RPBE//rev-vdW-DF2 predicts that HCOOH* + F* → HCOO* + HF* on Mo(110) (7.1 F/nm² precoverage) (slab cell with a surface area of 1.12 nm²) (remark: not checked against measurements; the layer rearranges into a higher form than its reference, and a lower one may exist; an adsorbed state may be short-lived) has a ΔE of reaction with adsorbates at infinite separation of 0.23 eV. rev-vdW-DF2 predicts that the reaction Ir(cod)(Cp)* → Ir(cyclo[CCH2CH2CHCHCH2CH2CH])(Cp)* + H* on Ir(211) (cod: 1,5-cyclooctadiene) (remark: this method puts whole depositions too far uphill) has a ΔE of reaction with adsorbates at infinite separation of -3.20 eV. RPBE//r2SCAN+rVV10 gives the reaction Cl* + H* → HCl(g) (recombinative desorption) at neighbouring atoms of two dimers in one row (Ge-Cl and Ge-H) on hydrogen-passivated (2×1) reconstruction of the silicon (001) surface, outside the reaction site (in-plane supercell area 2.36 nm²) (remark: not checked against measurements) an energy change of reaction, final state = separated products of 1.92 eV. rev-vdW-DF2 gives SiHCl* dissociation to SiCl* and H* on Mo/Si-terminated t-MoSi₂(110) (remark: not checked against measurements) a ΔE of reaction with adsorbates at infinite separation of 0.07 eV.